First-principles data

According to r²SCAN, neutral Rh<sub>Al</sub> (site 1 of 2) in Al<sub>2</sub>NiRh (#123) (24-atom simulation cell, with respect to the elemental phases) has a formation energy of 1.8 eV.